DFT results

| Crystal | Symmetry | Case | Functional | Remark | Isotropic ⁶⁹Ga hyperfine coupling a [MHz] | Axial ⁶⁹Ga hyperfine coupling b (A∥ = a + 2b) [MHz] |
|---|---|---|---|---|---|---|
| zinc-blende GaP | F-43m | complex of a Si atom occupying a Ga lattice site and a N atom occupying a P lattice site, charge 0, spin 1/2, about Cs symmetry, nucleus: Ga with 4 P at 2.35 to 2.42 Å, 4.08 Å from the atom with the most spin | PBEsol on HSE06 geometries | probably depends on the cell's size; rough, as it's sensitive to the k-mesh; the isotropic part lacks core polarization | 60.2 | 2.17 |
| monoclinic Ga2O3 | - | complex of a Zn atom occupying a Ga lattice site and a Ge atom occupying a Ga lattice site, charge +1, spin 1/2, on the Ga site with 4 O at a mean 1.84 Å and the Ga site with 4 O at a mean 1.84 Å, about C1 symmetry, nucleus: Ga with 4 O at 1.81 to 1.91 Å, 1.91 Å from the atom with the most spin | hybrid DFT (HSE06) | the isotropic part lacks core polarization | -65.8 | -0.96 |
| alpha-GaN | - | complex of a Zn atom occupying a Ga lattice site and a Fe atom occupying a Ga lattice site, charge 0, spin 2, about C1 symmetry, nucleus: Ga with 4 N at 1.94 to 1.97 Å, 3.21 Å from the atom with the most spin | DD-PBE0 on HSE06 geometries | the isotropic part lacks core polarization | 13.4 | 1.39 |
| monoclinic InGaZnO4 | P2/m | complex of a Li atom occupying a Zn lattice site and a Hf atom occupying an In lattice site, Ga and Zn ordered in rows, charge +1, spin 1/2, on the In site with 6 O at a mean 2.19 Å, about C1 symmetry, nucleus: Ga with 5 O at 1.86 to 2.11 Å, 1.97 Å from the atom with the most spin, the lower in isotropic coupling's size of 2 such | hybrid DFT (HSE06) | the isotropic part lacks core polarization | -65.1 | -1.03 |